{"formula": "a free-standing (-111) film of 6 cation layers cut from monoclinic (P21/c) ZrO2", "case": "bare, doped with 2 Sc for Zr and 1 O vacancy per 44 Å² cell, dopants in the second cation layer", "xc": "r²SCAN+rVV10", "remark": "this method missed its lab check; includes a move of the O vacancy to the surface", "Sc segregation energy relative to the central layer of the film, negative for favorable segregation [eV per Sc]": -0.366}